{"compound": "SiC", "space_group": "F-43m", "system": "Ta on Si's site at the Si core of the 30° Shockley partial, Burgers vector 1/6⟨112⟩, line along ⟨110⟩, glide plane (111), core structure: glide set, with its core atoms paired along the line, one defect per 12.3 Å of line", "method": "HSE06 on r²SCAN geometries", "remark": "the same calculation in r2SCAN missed its lab check in Si", "binding energy to the dislocation (positive = attractive) at a Fermi level 0.77 eV above the VBM [eV]": 0.72, "binding energy to the dislocation (positive = attractive) at a Fermi level 2.23 eV above the VBM [eV]": 0.76}